Computed values

diamond (carbon), aluminum-vacancy complex, charge 0, spin 1/2, about Cs symmetry, nucleus: C with 3 C at 1.51 to 1.52 Å and 1 Al at 2.06 Å, with the most spin / HSE06 hybrid DFT / carbon-13 contact hyperfine coupling 112 MHz / anisotropic ¹³C HFC A<sub>aniso</sub> (A∥ = A<sub>iso</sub> + 2A_aniso) 35.1 MHz / Voronoi spin population of the atom 0.311 electrons / local s-channel spin population (PAW-sphere projection) 0.021 electrons / l = 1 component of the spin population in the atom's PAW sphere 0.192 electrons
amorphous InZnO_x (In/Zn = 5/1), In atom (with a share of the trapped electrons; neighbours O at 2.02, 2.16 and 2.29 Å; nearest metal In at 2.89 Å; 2.79 Å from the defect) at interstitial H (charge -1; as a hydroxyl; nearest metals Zn at 2.6 Å, In at 2.6 Å, In at 2.7 Å, In at 2.8 Å and In at 2.8 Å) / r2SCAN ΔSCF (remark: not checked against measurements; a learned potential made the glass; it may ionize in a larger cell; metals trap two of the electrons, and in HSE06 such forms are almost never as stable as charge +1; includes a lasting rearrangement of the glass; without the cell's charged background, about 0.2 eV higher per unit of positive charge) / In 3d XPS binding energy shift vs. the mean over In atoms in the defect-free film -0.26 eV
bilayer Al<sub>2</sub>Se<sub>3</sub> in the α-In<sub>2</sub>Se<sub>3</sub> structure with oppositely polarized layers (octahedral sides inward, AbBcA BaCcB stacking), stacking listed bottom to top, anions in uppercase / optB86b-vdW (remark: not checked against measurements; sensitive to the choice of valence shells) / spacing of the atomic planes bounding the van der Waals gap 3.234 Å
tetragonal dititanium nitride (Ti<sub>2</sub>N) in P4<sub>2</sub>/mnm, interstitial palladium diffusion / r2SCAN meta-GGA / magnetic moment of Pd in the lowest-energy state 0 μ_B / defect relaxation volume in the ground state 14.6 Å3 / minimum Pd-Ti distance in the ground state 2.31 Å / minimum Pd-N distance in the ground state 2.65 Å
monoclinic tungsten trioxide (WO<sub>3</sub>) in P2<sub>1</sub>/c, zinc substituting for tungsten / r2SCAN meta-GGA (remark: the spin is unsure) / number of unpaired electrons (q = +1) 1 / number of unpaired electrons (q = -1) 1 / number of unpaired electrons (q = -2) 0.0 / number of unpaired electrons (q = -4) 0.0
tetragonal molybdenum disilicide (MoSi<sub>2</sub>) in I4/mmm, randomly distributed substitutional Mo on Si sites, 9% Si-site defects, equivalent to 5.8 in every 100 lattice sites, spins initialized ferromagnetically / GGA-PBEsol (remark: run without spin, though such a defect may be magnetic; relaxed without spin) / Fermi-level DOS per atom 0.26 states/(eV atom)
an SnS-type monolayer of SnSiSeTe (Si and Te above, Sn and Se below), in a form with the polar displacement along the diagonal, on its own relaxed lattice / DFT-LDA (remark: not checked against measurements; the gap closes, so it's sensitive to the k-mesh) / energy measured from that of the polar phase 2.83 meV per 4-atom cell
OH-covered a-SiO<sub>2</sub> with 4.1 OH sites per nm², reaction O-H* + O-In(OH)2* → (O)2In(OH)* + H2O (condensation; following O-H* + InMe3 → O-InMe2* + CH4 and then O-InMe2* + H2O → O-InMe(OH)* + CH4 and then O-InMe(OH)* + H2O → O-In(OH)2* + CH4; the grafted In is bonded to one O and one OH of the surface), simulation box cross-sectional area: 1.45 nm2 / r2SCAN+rVV10 (remark: one patch of a glass that a learned potential made; charges from the smooth valence density) / AIM charge of the reacting In atom in the transition structure 1.90 e
CH<sub>3</sub>CH<sub>2</sub>C adsorbed on Al/Cu-terminated η2-CuAl(001) (axes b < c < a) / r2SCAN+rVV10//rev-vdW-DF2 (remark: the same calculation in rev-vdW-DF2 missed its lab check) / formation energy referenced to gas-phase CH<sub>4</sub> and H<sub>2</sub> 2.94 eV
wurtzite zinc oxide, sodium substituting for zinc neighboring sulfur substituting for oxygen, lowest-energy structure taken separately for each charge / DD-r2SCAN (remark: the pair may not be bound; its two charges lie on unlike sites or axes; not checked against measurements) / E(+1/-1) - E<sub>VBM</sub> 1.25 eV / linear pressure coefficient of ε(+1/-1) − E<sub>VBM</sub> -8 meV/GPa / pressure coefficient of the depth of the (+1/-1) charge transition level below the conduction band edge 24 meV/GPa
gaseous MoCl4(OH), name: tetrachloro(hydroxo)molybdenum / G0W0@ωB97X-D3(BJ)//ωB97X-D3(BJ) (remark: not checked against measurements) / electron binding energy of occupied level 1, numbered downward from the highest with degenerate levels taken together 9.5 eV / electron binding energy of occupied level 2, numbered downward from the highest with degenerate levels taken together 11.2 eV / electron binding energy of occupied level 3, numbered downward from the highest with degenerate levels taken together 11.4 eV / electron binding energy of occupied level 4, numbered downward from the highest with degenerate levels taken together 11.7 eV / electron binding energy of occupied level 5, numbered downward from the highest with degenerate levels taken together 11.9 eV / electron binding energy of occupied level 6, numbered downward from the highest with degenerate levels taken together 12.4 eV
rutile germanium dioxide, zinc substituting for germanium, charge 0, spin 1, about Cs symmetry, nucleus: O with 2 Ge at 1.83 Å and 1 Zn at 1.98 Å, 2.81 Å from the atom with the most spin, mean of 2 alike / HSE06 hybrid DFT / l = 1 component of the spin population in the atom's PAW sphere 0.062 electrons
hexagonal zirconium (Zr) in P6<sub>3</sub>/mmc, Au_Zr at an edge ⟨a⟩ dislocation with a prismatic glide plane, slip vector 1/3⟨11-20⟩, slip plane (1-100), dislocation line parallel to [0001], linear defect density 1 per 10.2 Å / r2SCAN on PBEsol geometries (remark: this method missed its lab check in other metals) / defect–dislocation interaction energy, with attraction counted as positive 0.90 eV
amorphous InZnO_x (In/Zn = 1/2), O atom (bonded to 2 In and 2 Zn at 1.92 to 2.24 Å), non-defective cell, melt-quench realization 4 / LAK on r2SCAN geometries (remark: such values missed their lab check; a learned potential made the glass) / nuclear quadrupole coupling constant C_Q of ¹⁷O -1.93 MHz
Os in P63/mmc, in tension along [2-1-10], other stresses relaxed / r2SCAN meta-GGA / elastic strain energy per atom under a tensile strain of 13.8% 329.5 meV atom⁻¹ / elastic strain energy per atom under a tensile strain of 15% 369.0 meV atom⁻¹
amorphous InGaZnO_x (In/Ga/Zn molar ratio 1/1/4), O atom (neighbours Zn at 1.94 Å (which has 4 O), Zn at 1.98 Å (4 O), Zn at 2.01 Å (4 O), Zn at 2.17 Å (5 O); 2.06 Å from the defect) at an O vacancy (charge +2; the missing O was bonded to 4 Zn; nearest metals Zn at 1.9 Å, Zn at 2.0 Å, Zn at 2.2 Å, Zn at 2.5 Å and Zn at 3.4 Å) / r2SCAN with half a core hole (remark: such values missed their lab check; a learned potential made the glass; includes a lasting rearrangement of the glass) / O K-edge XAS onset shift vs. the same atom in the defect-free structure -1.09 eV / centre-of-gravity shift of the O K-edge absorption spectrum with respect to the same atom in the defect-free cell -0.02 eV
monoclinic zirconia in P2<sub>1</sub>/c, lithium substituting for zirconium, charge -2, spin 1/2, about C1 symmetry, nucleus: Zr with 7 O at 2.05 to 2.27 Å, 4.77 Å from the atom with the most spin / DD-PBE0 on HSE06 geometries (remark: this charge is never the stable one; the isotropic part is numerically unsure by about 3 MHz; the isotropic part lacks core polarization) / ⁹¹Zr isotropic hyperfine coupling constant -1.14 MHz
β-Si<sub>3</sub>N<sub>4</sub>(0001) with NH<sub>2</sub> and NH coverages of 6.0 and 6.0 nm⁻², band of the Si-N stretch of NH2 bonded to Si (mixed with the motion of the slab's own bonds; rock of NH2 bonded to Si; 5 modes per cell) at the reacting site after the step N-H* + HfI4 → N-HfI3* + HI, computational cell 1.5 nm² in area / GGA-PBEsol (remark: not checked against measurements; the product may have lower forms) / IR intensity per cell with the field normal to the surface 120 km/mol
vacancy-compensated Sc-doped ZnO in the layered hexagonal phase, kept flat, with 12.5% Sc and 6.25% vacancies per cation site, fully relaxed, single Zn<sub>39</sub>Sc<sub>6</sub>O<sub>48</sub> SQS / r2SCAN+rVV10 (remark: not checked against measurements) / energy relative to the wurtzite phase 38.7 meV per formula unit
hydrogen interstitial (H_i) in a-In-Ga-Zn-O with In:Ga:Zn = 3:2:1, independent structural model 1 with 174 atoms / DD-PBE0 + transition-state theory with r2SCAN prefactors (remark: a learned potential made the glass; the activation energy is too high, to judge by measurements) / effective activation energy of defect diffusion, charge state +1, 100 to 400 °C 1.09 eV / log10 of the Arrhenius prefactor of the diffusivity in cm²/s for charge +1 between 100 and 400 °C -2.0
NiAl (CsCl prototype), Σ5 (210)[001] symmetric tilt GB, Co on Ni site, A = 0.73 nm² per solute / RPBE (remark: not checked against measurements) / Rice-Wang strengthening energy per solute atom (positive = strengthening, negative = embrittling), solute in its most stable site on either fracture surface 0.05 eV
hexagonal lanthanum oxide in P-3m1, zinc substituting for lanthanum, charge -2, spin 1/2, about Cs symmetry, nucleus: Zn with 3 O at 2.13 to 2.14 Å, part of the defect and with the most spin / HSE06 hybrid DFT (remark: this charge is never the stable one; the isotropic part lacks core polarization) / ⁶⁷Zn isotropic hyperfine interaction A<sub>iso</sub> 846 MHz / ⁶⁷Zn anisotropic hyperfine constant b (A∥ = a + 2b) 9.20 MHz
one H atom captured in an O vacancy in a-InWZnO_x (In:W:Zn = 3:1:2), mean of the values at the individual sites / DD-PBE0 (remark: a learned potential made the glass; not checked against measurements; single trapped electrons weren't searched, and may be lower in hybrids; at some sites another trap is over 1 eV lower) / E<sub>CBM</sub> - E(+1/-1) 0.19 eV / energy of the conduction band minimum relative to the (+1/-1) transition level, after any downhill hop at each charge -0.01 eV
wurtzite AlN with In on 8.33% of the cation sites and Lu on 8.33% of the cation sites, stress-free, one quasi-random Al40In4Lu4N48 cell / HSE06 on r2SCAN+rVV10 geometries (remark: this method missed its lab check) / theoretical energy gap (counting any defect levels) 4.50 eV